Sb2Te3 (R-3m) by r2SCAN+rVV10 => lowest zone-centre optic mode frequency (negative when imaginary) 47.73 1/cm
CuPt-ordered GaAlAs2 (R3m), +3.6% uniaxial strain along [0001], other dimensions held by PBEsol => lowest zone-centre optic mode frequency (negative when imaginary) 67.94 1/cm
Co3W3Ge2Si (P-6) by MACE-MPA-0 (machine-learned potential) => lowest zone-centre optic mode frequency (negative when imaginary) 54.98 1/cm
CuPt-ordered In0.5Ga0.5P (R3m), external pressure of 3 GPa by PBEsol => lowest zone-centre optic mode frequency (negative when imaginary) 57.62 1/cm